Computed values

| Formula | Space group | Theory | Energy of formation [eV per atom] |
|---|---|---|---|
| orthorhombic NpO2(CO3) | Imm2, No. 44 | r2SCAN+rVV10 | -2.3 |
| cubic RhBi3 intermetallic | Im-3, No. 204 | DFT (PBE) | -0.1 |
| Li4Zn2Si3 | I-4 | DFT (r2SCAN) | -0.2 |
| cubic MgFeCo2 intermetallic | Fm-3m, No. 225 | DFT (PBE) | 0.1 |